First-principles data

With DFT (PBEsol), we obtain for niobium titanium carbide (NbTi5C6) (P-3m1) an electronic DOS in a window of about ±0.4 eV centered on the Fermi energy of 0.221 states/eV per atom. With PBEsol+SOC, we obtain for cerium nickel oxide (Ce3Ni2O6) (I4/mmm) an electronic DOS in a window of about ±0.4 eV centered on the Fermi energy of 1.448 states/eV per atom, a maximum spin magnetic moment on a single atom of 0.498 Bohr magnetons and a magnitude of the largest atomic orbital magnetic moment of 0.251 Bohr magnetons. With HSE06 hybrid DFT, we obtain for Ga3N2As (P3m1) an electronic DOS in a window of about ±0.4 eV centered on the Fermi energy of 0.057 states/eV per atom. With r2SCAN+SOC, we obtain for intermetallic Ag3Cu2 (Fmmm) an electronic DOS in a window of about ±0.4 eV centered on the Fermi energy of 0.263 states/eV per atom. Calculations on tungsten zirconium molybdenum sulfide (W2ZrMoS8) (P3m1) (at the lattice parameters of W2TiMoS8) with r2SCAN+rVV10 yield an electronic DOS in a window of about ±0.4 eV centered on the Fermi energy of 0.127 states/eV per atom. Calculations on AlGa3N2SbP (Cm) with optB88-vdW yield an electronic DOS in a window of about ±0.4 eV centered on the Fermi energy of 0.228 states/eV per atom. With r2SCAN+SOC, we obtain for CuTi2SbP2 (Pmm2) an electronic DOS in a window of about ±0.4 eV centered on the Fermi energy of 0.643 states/eV per atom and a mixing energy relative to CuTi2Sb3 and CuTi2P3 in the P-4m2 structure of 91.31 meV per atom. Calculations on CuAu-I-type MnIr (+5.4% shear deformation between [110] and [001]) with DFT-LDA yield an electronic DOS in a window of about ±0.4 eV centered on the Fermi energy of 1.097 states/eV per atom, a maximum spin magnetic moment on a single atom of 2.236 Bohr magnetons, a strain energy of 29.57 meV per atom and a shear stress of 14.13 GPa. With DFT-LDA, we obtain for intermetallic Sc2RuIr (P4/mmm) an electronic DOS in a window of about ±0.4 eV centered on the Fermi energy of 0.548 states/eV per atom. With r2SCAN+D3(BJ), we obtain for intermetallic SrCa2Ag2Zn (C2/m) an electronic DOS in a window of about ±0.4 eV centered on the Fermi energy of 0.690 states/eV per atom and a mixing energy relative to Ca3Ag2Zn and Sr3Ag2Zn in the Cmmm structure of 16.04 meV per atom. With r2SCAN meta-GGA, we obtain for Sn4AuCuMg2Ba4 (Imm2) an electronic DOS in a window of about ±0.4 eV centered on the Fermi energy of 0.694 states/eV per atom. Calculations on intermetallic FePtNi10 (C2/m) ([010] axis strained uniaxially by -1.6%) with HSE06 hybrid DFT yield an electronic DOS in a window of about ±0.4 eV centered on the Fermi energy of 0.214 states/eV per atom, a DOS spin polarization near EF of -2.45 %, a maximum spin magnetic moment on a single atom of 3.474 Bohr magnetons, a strain energy of 1.139 meV per atom and a uniaxial stress (tension positive) of -2.150 GPa.